DFT results

Ta4VMo (P4/mmm, no. 123) by DFT (r2SCAN) -> magnitude of the spin contribution to the vanadium magnetic moment in the presence of SOC 1.26 μ_B
LaTiTeO6 (P312, no. 149) by DFT (r2SCAN) -> magnitude of the spin contribution to the titanium magnetic moment in the presence of SOC 0.20 μ_B
Ac2MgNbO6 (P2_1/c, no. 14) by DFT (r2SCAN) -> magnitude of the spin contribution to the niobium magnetic moment in the presence of SOC 0.43 μ_B, net μ_spin (SOC) 1.00 μB per formula unit
PuIrIn5 (P4/mmm, no. 123) by DFT (r2SCAN) -> magnitude of the spin contribution to the plutonium magnetic moment in the presence of SOC 5.01 μ_B